Calculated properties

Calculations on a surface O atom (bonded to 2 Hf, and to Mo of the adsorbate; level with the adsorbate-free surface's top heavy atom) beside intact adsorbed MoO2Cl2 on bare monoclinic HfO2(001) (coverage 0.95 per nm²) with r2SCAN+rVV10 (remark: the surface is metastable, as it has a lower form; partly dissociated, with a bond stretched by over 18%; at best metastable, as a reacted form is lower; a bond of the surface opens) yield a length of the shortest oxygen–hafnium bond of 1.98 Å, a longest O–Hf bond length of 2.09 Å and a surface–adsorbate O–Mo bond length of 2.19 Å.